{"formula": "Nb15In", "sg": "Pm-3m", "xc": "OFR2", "average DOS within approximately ±0.4 eV of the Fermi level [states/eV per atom]": 1.127}
{"formula": "Sc8Mn3SnN2", "sg": "Amm2", "xc": "HSE06", "average DOS within approximately ±0.4 eV of the Fermi level [states/eV per atom]": 0.515, "spin polarization ratio near the Fermi energy [%]": -4.57, "max. atomic spin moment m_s [μ_B]": 4.423}
{"formula": "Sc8Au6CdIn", "sg": "C2/m", "xc": "BLYP", "average DOS within approximately ±0.4 eV of the Fermi level [states/eV per atom]": 0.915}
{"formula": "SrAuGa", "sg": "Pnma", "xc": "r2SCAN", "average DOS within approximately ±0.4 eV of the Fermi level [states/eV per atom]": 0.513}